[DFT (PBEsol)] Cu2CoGaSe4 (space group Fmm2), spiral magnetic structure, 120° turn angle: electronic density of states near the Fermi level (within about 0.4 eV) = 0.550 states/eV per atom, maximum local spin moment = 1.812 μ_B, ΔE with respect to the parallel-spin start = 3.200 meV per Co atom
[PBEsol+SOC] TaAu3 (space group Pmmn): electronic density of states near the Fermi level (within about 0.4 eV) = 0.402 states/eV per atom
[DFT (PBEsol)] Au5Al2 (space group C2/c), in the unit cell of Cd5Al2: electronic density of states near the Fermi level (within about 0.4 eV) = 0.334 states/eV per atom
[DFT (PBEsol)] CaTaNbCo3 (space group I4/mmm): electronic density of states near the Fermi level (within about 0.4 eV) = 0.958 states/eV per atom, spin polarization ratio near the Fermi energy = 7.15 %, Voigt–Reuss–Hill shear modulus = 48.02 GPa, Young's modulus E in the Hill approximation = 128.2 GPa, elastic tensor component C11 = 231.7 GPa, elastic tensor component C12 = 89.10 GPa
[MS-B86bl] SrPdFeBi2 (space group F222): electronic density of states near the Fermi level (within about 0.4 eV) = 0.533 states/eV per atom, maximum local spin moment = 2.711 μ_B
[DFT (PBEsol)] MnCo2Al (space group P4/mmm): electronic density of states near the Fermi level (within about 0.4 eV) = 0.608 states/eV per atom, spin polarization ratio near the Fermi energy = 68.94 %, maximum local spin moment = 2.819 μ_B
[N12] C12H12Cl4AuN2 (space group P-1) (remark: doubtful: a missing or small moment may come from starting with too little spin, or none): electronic density of states near the Fermi level (within about 0.4 eV) = 0.119 states/eV per atom
[MS1] ordered SnTe0.25S1.75 (space group R3m), in the unit cell of Mo4TeS7: electronic density of states near the Fermi level (within about 0.4 eV) = 0.371 states/eV per atom